| formula | system | method | remark | result |
|---|---|---|---|---|
| 2H-MoTe₂ (P63/mmc) doped on the Te site to N/(N + Te) = 6.25% (1.6×10²¹ cm⁻³) | layered bulk, periodic dopants (q = 0), undoped r2SCAN+rVV10 cell, w/o SOC | HSE06 on r²SCAN+rVV10 geometries | not checked against measurements | computed mean energy of the lowest impurity band in the gap (above the valence band edge) 0.80 eV; computed bottom of the lowest impurity band in the gap (above the valence band edge) 0.49 eV; computed top of the lowest impurity band in the gap (above the valence band edge) 1.58 eV; filling of the lowest impurity band in the gap 50 %; share on N of the lowest impurity band in the gap 3 %; share on N's neighbors of the lowest impurity band in the gap 65 % |
| In₂O₃ (Ia-3) doped on O sites at an atomic ratio Se/(Se + O) = 4.17% (1.9×10²¹ cm⁻³) | periodic charge-neutral doping, pristine r2SCAN lattice constants, SOC not included | r2SCAN | not checked against measurements | computed mean energy of the lowest impurity band in the gap (above the valence band edge) 0.32 eV; computed bottom of the lowest impurity band in the gap (above the valence band edge) 0.14 eV; computed top of the lowest impurity band in the gap (above the valence band edge) 0.48 eV; filling of the lowest impurity band in the gap 100 %; share on Se of the lowest impurity band in the gap 25 %; share on Se's neighbors of the lowest impurity band in the gap 9 % |